BaRe2O8 (P-3) was studied in HSE06 hybrid DFT, where its calculated band gap Eg equals 5.94 eV. Within r2SCAN+rVV10, LiZr3Co3SnBi2 (P3m1, #156) is found to have a bulk modulus B of 133 GPa. The (111) surface of MgAgAs (F-43m) was studied in r2SCAN meta-GGA, where its specific surface energy equals 0.58 J m⁻². A (01-12)-oriented surface of Ti2NbC3 (P-3m1, #164) was studied in r2SCAN meta-GGA, where its specific surface energy equals 1.61 J m⁻². Within r2SCAN meta-GGA, MgGa2SiN4 (Pmn21) is found to have a volume of 11.0 Å³/atom. CoVO4 (I4_1md, #109) was studied in r2SCAN+U, where its total magnetic moment per atom equals 0.00 μ_B/atom. Within r2SCAN meta-GGA, La6MgIn (P-6m2, #187) is found to have a volume of 33.5 Å³/atom. Within Boltzmann transport at a constant relaxation time (r2SCAN's bands fitted to HSE06's, with spin-orbit coupling), CaPbSnTe3 (I4mm, #107) (temperature: 600, bands: hse06) is found to have an undoped Seebeck coefficient at 600 K of -29 μV K⁻¹. Y3AlB (Pm-3m) was studied in r2SCAN meta-GGA, where its total magnetic moment per atom equals 0.00 μ_B/atom. Within r2SCAN meta-GGA, MgCu4As2 (P42/mnm) is found to have a volume of 14.8 Å³/atom. Within r2SCAN+rVV10, inverse perovskite LiSrH3 (Pm-3m, #221) is found to have a shear modulus of 51 GPa and an elastic modulus of 111 GPa. The (100) surface of Cs5RbIn2Bi2As2 (Cm) was studied in r2SCAN+rVV10 (remark: may be polar), where its specific surface energy equals 0.30 J m⁻².